Relaxed structures from a DFT study of these cases:
- the Cl-N pair (Cl off-centre on a vacant Ru site and interstitial N) in Ru (P63/mmc); 96-site supercell
- Cl off-centre on a vacant Ru site in Ru (P63/mmc); 96-site supercell
- interstitial N in Ru (P63/mmc); 96-site supercell

They can include metastable forms, forms that only their symmetry keeps from distorting, and reference structures, such as a clean host or a free molecule. Many lattices were held, and may come from another functional. Learned potentials proposed many of the starting structures, and made any amorphous part.

A supercell with Cl in place of Ru and interstitial N (1 Cl, 1 N and 95 Ru atoms), relaxed in r2SCAN:
97
Lattice="10.8325 0 0 -5.4162 9.3812 0 0 0 12.8055" pbc="T T T"
Cl 0 1.833 0.499
Ru 5.416 6.213 1.039
Ru 5.416 1.548 1.067
Ru 2.796 1.58 1.061
Ru 8.037 1.58 1.061
Ru 4.059 3.908 1.073
Ru 6.773 3.908 1.073
Ru -1.386 3.952 1.076
Ru 1.386 3.952 1.076
Ru -2.699 6.247 1.067
Ru 0 6.25 1.066
Ru 2.699 6.247 1.067
Ru -3.963 8.532 1.059
Ru 3.963 8.532 1.059
Ru -1.366 8.594 1.068
Ru 1.366 8.594 1.068
N 5.416 9.361 2.172
Ru 1.446 0.826 3.24
Ru 4.053 0.777 3.216
Ru 6.779 0.777 3.216
Ru 9.386 0.826 3.24
Ru 0 3.144 3.243
Ru 2.696 3.103 3.202
Ru 5.416 3.123 3.213
Ru 8.137 3.103 3.202
Ru -1.36 5.467 3.21
Ru 1.36 5.467 3.21
Ru 4.069 5.473 3.205
Ru 6.763 5.473 3.205
Ru 5.416 7.703 3.217
Ru -2.668 7.786 3.23
Ru 0 7.818 3.202
Ru 2.668 7.786 3.23
Ru 0 1.565 5.336
Ru 5.416 1.559 5.342
Ru -1.356 3.909 5.34
Ru 1.356 3.909 5.34
Ru 4.059 3.908 5.336
Ru 6.773 3.908 5.336
Ru -2.707 6.247 5.348
Ru 2.707 6.247 5.348
Ru 0 6.252 5.33
Ru -1.349 8.595 5.343
Ru 1.349 8.595 5.343
Ru 2.722 1.568 5.366
Ru 8.11 1.568 5.366
Ru 5.416 6.24 5.363
Ru -4.057 8.594 5.359
Ru 4.057 8.594 5.359
Ru 1.357 0.782 7.467
Ru 4.068 0.781 7.476
Ru 6.765 0.781 7.476
Ru 9.475 0.782 7.467
Ru 0 3.134 7.461
Ru 2.711 3.13 7.461
Ru 5.416 3.131 7.467
Ru 8.121 3.13 7.461
Ru -1.354 5.48 7.469
Ru 1.354 5.48 7.469
Ru 4.062 5.469 7.476
Ru 6.77 5.469 7.476
Ru -2.704 7.818 7.472
Ru 0 7.818 7.469
Ru 2.704 7.818 7.472
Ru 5.416 7.819 7.46
Ru 0 1.566 9.585
Ru 2.712 1.571 9.602
Ru 5.416 1.573 9.6
Ru 8.12 1.571 9.602
Ru -1.372 3.929 9.576
Ru 1.372 3.929 9.576
Ru 4.064 3.909 9.6
Ru 6.769 3.909 9.6
Ru -2.709 6.263 9.596
Ru 0 6.266 9.598
Ru 2.709 6.263 9.596
Ru 5.416 6.259 9.602
Ru -4.064 8.603 9.605
Ru -1.35 8.602 9.6
Ru 1.35 8.602 9.6
Ru 4.064 8.603 9.605
Ru 0 3.258 11.629
Ru 1.403 0.764 11.724
Ru 4.068 0.785 11.725
Ru 6.765 0.785 11.725
Ru 9.43 0.764 11.724
Ru 2.72 3.136 11.734
Ru 5.416 3.132 11.739
Ru 8.113 3.136 11.734
Ru -1.361 5.486 11.723
Ru 1.361 5.486 11.723
Ru 4.06 5.469 11.729
Ru 6.772 5.469 11.729
Ru -2.708 7.822 11.723
Ru 0 7.823 11.735
Ru 2.708 7.822 11.723
Ru 5.416 7.818 11.723

A supercell with Cl in place of Ru and interstitial N (1 Cl, 1 N and 95 Ru atoms), relaxed in r2SCAN:
97
Lattice="10.8325 0 0 -5.4162 9.3812 0 0 0 12.8055" pbc="T T T"
Cl 0 1.511 0.513
Ru -1.503 3.92 1.043
Ru 1.503 3.92 1.043
Ru -2.745 6.288 1.04
Ru 0 6.346 1.027
Ru 2.745 6.288 1.04
Ru 2.777 1.585 1.081
Ru 5.416 1.562 1.063
Ru 8.056 1.585 1.081
Ru 4.068 3.908 1.071
Ru 6.765 3.908 1.071
Ru 5.416 6.26 1.072
Ru -4.03 8.562 1.091
Ru -1.349 8.592 1.069
Ru 1.349 8.592 1.069
Ru 4.03 8.562 1.091
N 0 4.628 2.147
Ru 1.36 0.786 3.25
Ru 4.064 0.778 3.21
Ru 6.769 0.778 3.21
Ru 9.472 0.786 3.25
Ru 0 2.973 3.219
Ru 2.737 3.102 3.221
Ru 5.416 3.131 3.212
Ru 8.095 3.102 3.221
Ru -1.446 5.536 3.24
Ru 1.446 5.536 3.24
Ru 4.055 5.479 3.211
Ru 6.777 5.479 3.211
Ru -2.702 7.8 3.214
Ru 0 7.85 3.224
Ru 2.702 7.8 3.214
Ru 5.416 7.83 3.2
Ru 0 1.544 5.348
Ru 2.714 1.557 5.346
Ru 5.416 1.563 5.338
Ru 8.119 1.557 5.346
Ru -1.353 3.9 5.347
Ru 1.353 3.9 5.347
Ru 4.068 3.905 5.342
Ru 6.765 3.905 5.342
Ru 0 6.257 5.35
Ru 5.416 6.252 5.337
Ru -4.056 8.594 5.347
Ru -1.355 8.601 5.343
Ru 1.355 8.601 5.343
Ru 4.056 8.594 5.347
Ru -2.719 6.254 5.363
Ru 2.719 6.254 5.363
Ru 1.359 0.774 7.475
Ru 4.067 0.779 7.473
Ru 6.766 0.779 7.473
Ru 9.474 0.774 7.475
Ru 0 3.125 7.462
Ru 2.71 3.124 7.455
Ru 5.416 3.123 7.47
Ru 8.122 3.124 7.455
Ru -1.356 5.471 7.47
Ru 1.356 5.471 7.47
Ru 4.067 5.471 7.475
Ru 6.765 5.471 7.475
Ru -2.708 7.815 7.476
Ru 0 7.817 7.468
Ru 2.708 7.815 7.476
Ru 5.416 7.815 7.457
Ru 0 1.565 9.585
Ru 2.718 1.565 9.591
Ru 5.416 1.564 9.6
Ru 8.115 1.565 9.591
Ru -1.36 3.908 9.598
Ru 1.36 3.908 9.598
Ru 4.063 3.907 9.596
Ru 6.769 3.907 9.596
Ru -2.712 6.255 9.596
Ru 0 6.258 9.596
Ru 2.712 6.255 9.596
Ru 5.416 6.26 9.6
Ru -4.064 8.59 9.599
Ru -1.35 8.598 9.598
Ru 1.35 8.598 9.598
Ru 4.064 8.59 9.599
Ru 1.423 0.746 11.696
Ru 9.41 0.746 11.696
Ru 4.062 0.781 11.729
Ru 6.77 0.781 11.729
Ru 2.725 3.123 11.719
Ru 5.416 3.131 11.727
Ru 8.108 3.123 11.719
Ru 0 3.199 11.705
Ru -1.362 5.479 11.713
Ru 1.363 5.479 11.713
Ru 4.069 5.477 11.726
Ru 6.763 5.477 11.726
Ru -2.712 7.824 11.724
Ru 0 7.826 11.715
Ru 2.712 7.824 11.724
Ru 5.416 7.818 11.748

A supercell with Cl in place of Ru and interstitial N (1 Cl, 1 N and 95 Ru atoms), relaxed in r2SCAN:
97
Lattice="10.8325 0 0 -5.4162 9.3812 0 0 0 12.8055" pbc="T T T"
Cl 0.108 1.626 0.547
Ru 8.033 1.593 1.021
Ru 4.042 8.506 1.021
Ru 2.769 1.563 1.09
Ru 5.405 1.554 1.065
Ru 4.061 3.908 1.073
Ru 6.767 3.912 1.066
Ru -1.394 3.97 1.081
Ru 1.384 3.962 1.09
Ru -0.002 6.25 1.069
Ru 2.694 6.25 1.065
Ru 5.417 6.25 1.066
Ru -2.706 6.256 1.074
Ru -4.029 8.534 1.081
Ru -1.359 8.6 1.069
Ru 1.354 8.599 1.057
Ru 9.766 0.948 2.794
Ru 4.077 0.783 3.217
Ru 6.704 0.803 3.209
Ru 2.707 3.126 3.206
Ru 5.42 3.117 3.212
Ru 8.136 3.15 3.183
Ru -1.355 5.475 3.219
Ru 1.362 5.485 3.217
Ru 4.056 5.48 3.212
Ru 6.76 5.466 3.215
Ru 2.693 7.749 3.209
Ru -2.706 7.815 3.219
Ru -0.022 7.805 3.204
Ru 5.441 7.816 3.183
Ru 1.414 0.76 3.255
Ru 0.011 3.19 3.255
N 8.511 0.223 3.952
Ru 0.004 1.566 5.311
Ru 2.712 1.563 5.35
Ru 1.356 3.912 5.35
Ru 4.062 3.909 5.342
Ru 6.778 3.897 5.343
Ru -2.715 6.25 5.349
Ru -0.008 6.251 5.342
Ru 5.41 6.266 5.343
Ru -1.361 8.594 5.342
Ru 5.388 1.569 5.369
Ru 8.097 1.581 5.37
Ru -1.366 3.902 5.35
Ru 2.699 6.227 5.369
Ru -4.075 8.593 5.35
Ru 1.304 8.57 5.384
Ru 4.064 8.567 5.37
Ru 1.353 0.777 7.47
Ru 4.054 0.778 7.482
Ru 6.759 0.783 7.486
Ru 9.481 0.783 7.484
Ru -0.005 3.129 7.47
Ru 2.706 3.126 7.472
Ru 5.41 3.131 7.475
Ru 8.123 3.136 7.491
Ru -1.356 5.471 7.477
Ru 1.347 5.467 7.482
Ru 4.062 5.466 7.475
Ru 6.762 5.468 7.475
Ru -2.71 7.817 7.477
Ru -0.011 7.812 7.48
Ru 2.704 7.807 7.486
Ru 5.424 7.812 7.491
Ru 0 1.564 9.599
Ru 2.714 1.565 9.602
Ru 5.411 1.565 9.604
Ru 8.119 1.567 9.604
Ru -1.359 3.914 9.6
Ru 1.358 3.913 9.602
Ru 4.059 3.907 9.605
Ru 6.765 3.91 9.605
Ru 2.707 6.248 9.604
Ru 5.414 6.249 9.605
Ru -2.711 6.252 9.599
Ru -0.004 6.258 9.606
Ru -4.06 8.592 9.6
Ru -1.353 8.594 9.606
Ru 1.348 8.596 9.592
Ru 4.063 8.593 9.604
Ru 1.423 0.737 11.693
Ru 4.063 0.782 11.732
Ru 6.759 0.776 11.725
Ru 9.433 0.756 11.724
Ru 2.714 3.13 11.749
Ru 5.413 3.13 11.736
Ru 8.118 3.139 11.736
Ru -0.004 3.209 11.693
Ru -1.359 5.476 11.732
Ru 1.354 5.473 11.732
Ru 4.063 5.468 11.736
Ru 6.769 5.471 11.734
Ru -2.707 7.812 11.732
Ru 0 7.817 11.74
Ru 2.698 7.811 11.725
Ru 5.424 7.806 11.736
